Calculated properties

compound & symmetry & system & method & result \\
\hline
tetragonal AuZnCuSiTe4 & I-4 & temperature: 600, bands: hse06, carriers: holes, doping: 19 & AMSET without the carriers' screening of phonons (r2SCAN's bands fitted to HSE06's, with spin-orbit coupling) & p-type Seebeck coefficient S (10¹⁹ cm⁻³, 600 K, AMSET) 339 uV/K; AMSET power factor S²σ at optimal hole doping at 600 K 24.4 μW/(cm K²); maximum p-type power factor along the best axis at 600 K from AMSET 25.0 μW/(cm K²); best-to-worst-axis S²σ ratio at 600 K from AMSET, at the hole concentration that maximises the best-axis S²σ 1.1; peak p-type ZT at 600 K with an assumed lattice thermal conductivity 0.83 \\
hexagonal Cu2Ti & P6/mmm & - & optB86b-vdW & net spin moment 0.00 μ_B/atom \\
hexagonal GaScO3 & P63cm & temperature: 300 & Boltzmann equation in r2SCAN & direction-averaged lattice contribution to the thermal conductivity at room temperature from Boltzmann transport theory at the r2SCAN level 12.95 W/(m·K); κ_lat along the lowest-conductivity axis (T = 300 K, r²SCAN) 12.8 W/(m·K); κ_L anisotropy (max/min) at room temperature from the r²SCAN phonon BTE 1.04; mean relative spectral width of the phonon modes at room temperature from Boltzmann transport theory at the r²SCAN level 1.74 %; r2SCAN BTE coherent share of κ_lat at room temperature 6.27 % \\
GaGeAsTe & R3m & - & r2SCAN+rVV10 & cell volume per atom 26.9 Å^3/atom \\
orthorhombic Sn2PbPoTe2 & Pnma & - & r2SCAN+rVV10 & mass density 7.51 g cm⁻³; energy relative to competing phases 32 meV/atom; cohesive energy of the solid 3.19 eV/atom \\
orthorhombic SnIr2Sb & Pmc21 & - & DFT-r2SCAN & mass density 13.62 g cm⁻³; energy relative to competing phases 21 meV/atom; cohesive energy of the solid 5.28 eV/atom; total density of states (TDOS) at E_F 0.23 per eV per atom \\
monoclinic Cr20O29S & C2 & - & r2SCAN+U & highest magnetic moment on any atom 2.42 μB; saturation magnetic polarisation J_s 0.00 T; E(lowest non-FM order) − E(FM) -45 meV per magnetic atom \\
orthorhombic Al4GaP5 & Cmc21 & - & DFT-HSE06 & theoretical lowest direct bandgap 2.58 eV; theoretical E_g^SOC 2.51 eV; mass density 2.69 g cm⁻³; energy relative to competing phases 7 meV/atom \\